Computed values

compound & system & method & remark & ¹⁷O NMR quadrupolar coupling parameter C_Q [MHz] \\
\hline
InGaZnO$_4$ (amorphous, quench rate = 270 K/ps) & O atom (bonded to 1 In, 1 Ga and 1 Zn; 3.04 Å from the defect) at an O vacancy (charge 0; the missing O was bonded to 2 In and 1 Ga; nearest metals In at 1.7 Å, In at 1.8 Å, Ga at 2.4 Å, Ga at 3.5 Å and In at 3.7 Å) & LAK on r2SCAN geometries & such values missed their lab check; a learned potential made the glass; includes a lasting rearrangement of the glass & 4.15 \\